DFT results

| formula | system | theory | remark | result |
|---|---|---|---|---|
| La-substituted polar orthorhombic Hf0.5Zr0.5O2 with La on 12.5% of cation sites and 3.12% of the O sites vacant to compensate it | clamped to the polar phase's (111) plane at +2% biaxial strain, in its own lowest orientation, one quasi-random Hf14Zr14La4O62 cell | r2SCAN+rVV10 | the best-oriented polar phase is strongly distorted | effective coordination number of La 7.4; mean bond length of La 2.458 Å; effective coordination number of Hf 6.6; mean bond length of Hf 2.146 Å; effective coordination number of Zr 6.1; mean bond length of Zr 2.133 Å |
| La-substituted polar orthorhombic HfO2 with La on 12.5% of cation sites and 3.12% of the O sites vacant to compensate it | clamped to the polar phase's (001) plane at 0% biaxial strain, in its own lowest orientation, one quasi-random Hf28La4O62 cell | r2SCAN+rVV10 | - | effective coordination number of La 7.1; mean bond length of La 2.423 Å; effective coordination number of Hf 6.4; mean bond length of Hf 2.124 Å; effective coordination number of O 3.2; mean bond length of O 2.137 Å |
| La,Y-codoped polar orthorhombic (Pca2_1) Hf0.5Zr0.5O2 with La on 6.25% and Y on 6.25% of the cation sites and compensating vacancies on 3.12% of the O sites | stress-free, one quasi-random Hf14Zr14La2Y2O62 cell | r2SCAN+rVV10 | - | effective coordination number of La 7.0 |
| tetragonal (P42/nmc) Hf0.25Zr0.75O2 with La on 12.5% of the cation sites and compensating vacancies on 3.12% of the O sites | stress-free, one quasi-random Zr21Hf7La4O62 cell | r2SCAN+rVV10 | the tetragonal cell is distorted, and is tetragonal only on average | effective coordination number of La 7.7; mean bond length of La 2.444 Å; effective coordination number of Zr 6.7; mean bond length of Zr 2.155 Å; effective coordination number of Hf 6.6; mean bond length of Hf 2.134 Å |